DFT results

According to r2SCAN+rVV10, Ba3TaNbCrO9 in P3m1 has a ΔEf of -3.18 eV per atom.
At the hybrid DFT (HSE06) level, Zr2Zn3(100) in P4/mbm (thickness t = 12.9 Å) shows a N(E) within ~0.2 eV of EF of 0.354 states/eV per atom.